[B3LYP-D4/C-PCM with no outer waters] [Zn(HO2)3(H2O)2]− in water, trigonal bipyramidal, singlet, ligand bound by 3 O, protonated at O ×3; ligand, in any protonation state: peroxide: Zn–O bond distance to the ligand = 2.003 Å, shortest Zn–O(aqua) bond length = 2.229 Å, largest Zn–O_w bond distance = 2.240 Å
[B3LYP-D4/C-PCM with no outer waters] [Zn(HCO3)(OH)(H2O)3] in aqueous solution, trigonal bipyramidal, singlet, ligand bound by 1 O, protonated at O; ligand, in any protonation state: carbonate: Zn–O bond distance to the ligand = 2.025 Å, d(Zn–OH) = 1.917 Å, shortest Zn–O(aqua) bond length = 2.102 Å, largest Zn–O_w bond distance = 2.218 Å